With HSE06, we obtain for FeSeO₄ in Cmcm, #63 a calculated least direct gap of 2.74 eV.